DFT results

formula  case  theory  remark  Φ_(surface+adsorbate) [eV]
Ir(111), with a quarter layer of O in fcc hollows (2×2)  reacted AlEt3 (split into C4H10Al (on Ir and O) and C2H5 (on O)), coverage 0.98 per nm²  r2SCAN on r2SCAN+rVV10 geometries  other products may be lower  4.59
bare RuAl(110)  reacted F2 (split into 2 × F (on Al and Ru)), coverage 1.00 per nm²  r2SCAN on r2SCAN+rVV10 geometries  other products may be lower  5.03
clean NiSi(010) slab (Miller indices referred to the Pnma cell with b shortest)  intact adsorbed acetone, θ = 0.89 nm⁻²  r2SCAN on r2SCAN+rVV10 geometries  the thin slab distorts; the surface is metastable, as it has a lower form  4.51
bare (111)-oriented copper surface  intact adsorbed MeSH, θ = 1.14 nm⁻²  r2SCAN on r2SCAN+rVV10 geometries  -  3.91
bare Mo(110)  intact adsorbed acetylacetone (enol), coverage 0.89 per nm²  r2SCAN on r2SCAN+rVV10 geometries  -  3.71
bare TiN(100)  intact adsorbed SiH3(NiPr2), coverage 0.86 per nm²  r2SCAN on r2SCAN+rVV10 geometries  -  2.63
adsorbate-free (111) surface of CoSi2 with Si/Co/Si as its top three atomic layers  reacted N2O (split into N2 (on Co) and O (on Si)), θ = 0.91 nm⁻²  r2SCAN on r2SCAN+rVV10 geometries  other products may be lower  5.23
bare (111)-oriented rhodium surface  intact adsorbed SiMe2(NMe2)2, θ = 1.01 nm⁻²  r2SCAN on r2SCAN+rVV10 geometries  -  3.12